Task: estimate the DFT-PBEsol result for GeSi4C (Imm2, No. 44).
Answer: lattice constant a 3.594 Å, lattice constant b 3.599 Å, lattice constant c 15.54 Å, density 3.255 g/cm³, mean distance to the nearest neighbour 2.173 Å and shortest distance between two atoms 2.042 Å